Computed values

formula	space group	case	method	remark	result
Pb2HgSb2	I4/mmm, No. 139	-	r2SCAN+rVV10	-	magnetic moment 0.0 μB/atom
Ru2Ta	Pnma, No. 62	(010) surface plane	r2SCAN	-	work function φ 4.6 eV
CrZrSbO6	P42nm	-	r2SCAN+U	-	V/N 12 Å³/atom
Nb2B	I4/m, No. 87	-	r2SCAN	-	ρ(300 K) for 8 nm × 8 nm wire (r2SCAN, SOC-corrected where applicable) 32.5 μΩ·cm; τ_Drude (300 K, r2SCAN, SOC-corrected where applicable) 9.5 fs; phonon-limited resistivity at 77 K from the Ziman formula (r2SCAN, including any spin-orbit correction) 3.04 μΩ·cm; ωp (r2SCAN + SOC correction, if any) 4.22 eV; temperature coefficient of the phonon-limited resistivity at 300 K (r2SCAN, with any spin-orbit correction) 0.398 % per K; resistivity anisotropy ρ_max/ρ_min (r2SCAN, with any spin-orbit correction) 1.39
V3Ti	Fm-3m, No. 225	-	r2SCAN	the magnetic order is undecided	largest local moment 1.74 Bohr magnetons; spontaneous magnetization 0.19 T; magnitude of the spin polarization at the Fermi level 1 %
GaCd2CuTe4	I-42m, No. 121	-	r2SCAN	-	electron-phonon coupling strength calculated with r2SCAN at a hole concentration of 0.1 per atom 0.23; logarithmic average phonon frequency ω_log at 0.1 holes per atom in r2SCAN 7.2 meV; anisotropic Tc at a doping of 0.1 holes per atom (r2SCAN) 0.0 K; r2SCAN superconducting transition temperature at a doping of 0.1 holes per atom 0.0 K
GeSb3Te6	P21/m, No. 11	(10-3) surface plane	r2SCAN+rVV10	-	specific surface energy 0.2 J/m2
BeCd4S5	I-4, No. 82	(132) surface plane	r2SCAN	-	specific surface energy 0.5 J/m2
V4SiC3	P63/mmc, No. 194	(10-10) surface plane	r2SCAN	-	work function φ 4.2 eV
Zr3GeO8	I-42m, No. 121	(001) surface plane	r2SCAN	-	specific surface energy 1.3 J/m2
Cu2CdSiSe4	Pmn21	-	HSE06	-	a-axis lattice thermal conductivity at 300 K (BTE, HSE06) 3.16 W m-1 K-1; bb component of the lattice thermal conductivity tensor at 300 K (BTE with HSE06 force constants) 2.30 W m-1 K-1; κL along c at 300 K (HSE06, phonon BTE) 3.28 W m-1 K-1; cutoff MFP giving half of the total lattice thermal conductivity at 300 K by the BTE with the HSE06 hybrid functional 131.4 nm; isotropic average of κl at 300 K in the absence of isotopic disorder (HSE06 Boltzmann transport calculation) 2.95 W m-1 K-1; four-phonon scattering fraction for heat-carrying phonons at 300 K (BTE, HSE06) 13.7 %
ordered Ga0.5Al0.5N	Pmc21, No. 26	-	G0W0@r2SCAN (with r2SCAN's spin-orbit coupling added)	-	calculated direct bandgap Eg,dir (G0W0 with SOC) 4.86 eV; calculated difference between the direct and fundamental band gaps (G0W0+SOC) 0.00 eV
TlTeI3	P1, No. 1	-	r2SCAN	-	V/N 44 Å³/atom
MgCd3S4	I-42m	-	r2SCAN	-	magnetic moment 0.0 μB/atom
InLiGeO4	Pnma, No. 62	-	r2SCAN	-	formation energy from the elements -2.0 eV per atom
BaSnGe3O9	P-6c2	gap: HSE06, wavelength: 589, thickness: 500	r2SCAN with independent particles and HSE06's gap, at long wavelengths	-	independent-particle refractive index in the long-wavelength limit 1.699; zero-frequency birefringence at the independent-particle level 0.003
Hf3YN4	R-3m, No. 166	(01-18) surface plane	PBEsol	-	specific surface energy 1.6 J/m2
InS	P63/mmc, No. 194	carriers: holes	full matrix elements in PBEsol, on HSE06's bands	-	hole mobility calculated with full matrix elements 34 cm2/V·s
ZnGeAsP	Cc, No. 9	temperature: 300, bands: hse06, carriers: holes, doping: 19	r2SCAN's bands fitted to HSE06's (with spin-orbit coupling)	-	E_CBM − E_VBM of the bands used (HSE06+SOC) 1.57 eV
Be2MgTe3	Cmc21, No. 36	temperature: 300	r2SCAN	-	κL along the highest-κ direction at 300 K (r2SCAN, BTE) 18.84 W m-1 K-1; isotope-pure κph at T = 300 K, averaged over directions (BTE, r2SCAN) 20.84 W m-1 K-1; four-phonon (4ph) share of scattering among the phonons responsible for heat transport at 300 K from the Peierls–Boltzmann equation in r2SCAN 11.1 %; phonon mean free path at 50% cumulative lattice thermal conductivity at 300 K (BTE, r2SCAN) 125.1 nm; BTE-calculated LTC along the a axis at 300 K using r2SCAN 15.71 W m-1 K-1; phonon thermal conductivity along b at 300 K from r²SCAN Boltzmann transport calculations 17.44 W m-1 K-1
fluorite-type Sn2Pt	-	-	Ziman's formula (on r2SCAN's electron-phonon coupling, with PBEsol's spin-orbit correction)	-	temperature coefficient of the phonon-limited resistivity at 300 K (r2SCAN, with any spin-orbit correction) 0.344 % per K
SnAl2Te	I-42d, No. 122	-	r2SCAN	-	formation energy from the elements -0.2 eV per atom
ZrCd2O4	C2/m, No. 12	-	r2SCAN	-	V/N 14 Å³/atom
C40 TiSi2	P6222	(21-31) surface	r2SCAN	-	specific surface energy 1.9 J/m2